Calculated properties

compound & space group & method & average volume per atom [Å^3/atom] \\
\hline
Cu$_{2}$InAlSe$_{4}$ & Aem2, no. 39 & PET-OMAD-S (machine-learned potential) & 22.7 \\